DFT (PBEsol) run on SrAg2Te2 (C2/c, No. 15), (0 0 1) surface, d_slab = 10.1 Å finished: conduction band minimum below the vacuum level = 3.32 eV
HISS run on BaSr2CrF8 (P-1), (110) surface, 10.6 Å film finished: conduction band minimum below the vacuum level = 1.23 eV
DFT (PBEsol) run on ZnReF6 (R-3, No. 148), (11-20) surface, d_slab = 7.8 Å finished: conduction band minimum below the vacuum level = 5.29 eV
HISS+SOC run on CsGaCl3 (P-1), (010) surface, 19.9 Å film finished: conduction band minimum below the vacuum level = 1.38 eV
TM run on KAg3Te2 (C2/m, No. 12), (1 0 0) surface, d_slab = 15.7 Å finished: conduction band minimum below the vacuum level = 3.65 eV
hybrid DFT (HSE06) run on alpha-HGaO2 (Pnma), (010) surface, 7.4 Å film finished: conduction band minimum below the vacuum level = 3.35 eV
WC run on KAuSe (Cmcm, No. 63), (0 1 0) surface, d_slab = 12.2 Å finished: conduction band minimum below the vacuum level = 2.38 eV
DFT (PBEsol) run on Bi5SbS3Te6, nanosheet (remark: doubtful) finished: conduction band minimum below the vacuum level = 4.49 eV
HSEsol+SOC run on Hf4ZrS8Te2, neutral Zr-on-Hf antisite defect (5-fold site) in a sheet, 30 atoms per supercell finished: conduction band minimum below the vacuum level = 4.92 eV
DFT (PBEsol) run on SnSe2, nanosheet finished: conduction band minimum below the vacuum level = 5.24 eV
DFT (PBEsol) run on AcFBrI, neutral Ac vacancy in a sheet, 36-atom cell (remark: doubtful) finished: conduction band minimum below the vacuum level = 6.09 eV
SCAN+rVV10 run on BaO, (10-10)-oriented film, approx. thickness 8 Å, Sr instead of the outermost Ba finished: conduction band minimum below the vacuum level = 1.42 eV
TASK run on HgZn2S3, (11-20)-oriented film, thickness ≈ 8 Å, indices referred to the ordered cell, Se substituted for the outermost S finished: conduction band minimum below the vacuum level = 3.44 eV
DFT (r2SCAN) run on HgS (Pmn21, No. 31), (1 0 0) surface, d_slab = 9.6 Å finished: conduction band minimum below the vacuum level = 5.05 eV
rVV10 run on ordered ZrS1.5Se0.5 (Pmn21, No. 31), nanosheet, layer count 1 finished: conduction band minimum below the vacuum level = 5.38 eV
HISS run on LuBiO4 (P2/c, No. 13), (0 0 1) surface, d_slab = 5.4 Å finished: conduction band minimum below the vacuum level = 5.53 eV
HISS+SOC run on NbOBr2, Sb substituting for Nb in a sheet, 1 in 8 finished: conduction band minimum below the vacuum level = 4.89 eV
DFT (PBEsol) run on Cd3SeTe2 (Cc, No. 9), (0 1 0) surface, d_slab = 6.7 Å finished: conduction band minimum below the vacuum level = 3.88 eV
MS-PBEl run on Cs2RuO2Cl4 (I4/mmm), (101) surface, 11.6 Å film finished: conduction band minimum below the vacuum level = 4.18 eV
rev-vdW-DF2 run on InGa2TeSe2 (Cm, No. 8), nanosheet, layer count 1 (remark: doubtful) finished: conduction band minimum below the vacuum level = 4.28 eV
DFT (PBEsol) run on Sn2Ge3SeTe4 (R3m, No. 160), (11-20) surface, d_slab = 8.7 Å finished: conduction band minimum below the vacuum level = 4.08 eV
r²SCAN+D4 run on InAl5As6 (C2, No. 5), (1 0 0) surface, d_slab = 18.3 Å finished: conduction band minimum below the vacuum level = 4.21 eV
DFT (r2SCAN) run on YCuSTe (P21/c, No. 14), (0 1 0) surface, d_slab = 3.7 Å finished: conduction band minimum below the vacuum level = 2.55 eV
DFT (LDA) run on Ba2AlSiP (P21/m, No. 11), (0 1 0) surface, d_slab = 17.3 Å finished: conduction band minimum below the vacuum level = 2.95 eV
r²SCAN+D3(BJ) run on α-ZrNCl, nanosheet, layer count 1 finished: conduction band minimum below the vacuum level = 4.49 eV
DFT (PBEsol) run on In2SnO5 (Cmcm, No. 63), (0 0 1) surface, d_slab = 10.5 Å finished: conduction band minimum below the vacuum level = 5.70 eV
DFT (r2SCAN) run on Mg2Cd3S4Se (R3m, No. 160), (11-20) surface, d_slab = 8.2 Å finished: conduction band minimum below the vacuum level = 3.78 eV
DFT (LDA) run on CaAlSiH (P3m1, No. 156), (11-20) surface, d_slab = 8.2 Å finished: conduction band minimum below the vacuum level = 3.82 eV
HISS run on In2GaPSb2 (I-4m2), (100) surface, 6.6 Å film finished: conduction band minimum below the vacuum level = 4.41 eV
r²SCAN+rVV10 run on La2SnO5 (Pbam, No. 55), (0 1 0) surface, d_slab = 9.7 Å finished: conduction band minimum below the vacuum level = 1.63 eV
HISS run on MnS2O6F2 (P-3, No. 147), nanosheet, thickness of 3 layers finished: conduction band minimum below the vacuum level = 1.37 eV
WC run on Sn2GeSi (P21/m), (010) surface, 8.6 Å film, hydrogen-capped finished: conduction band minimum below the vacuum level = 3.42 eV